First-principles data

According to r²SCAN, AgAu5Zn8 in I-4 has a width of hyperbolic range of 0.00 eV and a mean interband ε2 from 800 to 2500 nm of 70. According to r²SCAN+rVV10, rhombohedral sodium strontium mercury bromide Na2SrHgBr6 in R3 has a volume of 30.9 Å³ per atom. According to r²SCAN+U, hexagonal Sr5Mn3O12F in P63/m has a hole mass (in the ab plane) of 39 m_e and a hole mass (along c) of 4.9 m_e. According to r²SCAN, cubic Ti-Ni compound Ti2Ni in Fd-3m has an elastic constant (C11) of 227 GPa, an elastic constant (C12) of 113 GPa and an elastic constant (C44) of 46.6 GPa.